{"formula": "HfZrO4", "sg": "Pc", "case": "C on O's site next to C on O's site, polar orthorhombic phase, Hf and Zr in alternate (001) planes, charge +4, at a 4-fold site of O, C1 symmetry", "xc": "RPBE at r2SCAN's lattice", "remark": "the structure may be metastable in r2SCAN", "bond length C-C (at the defect) [Å]": 1.353}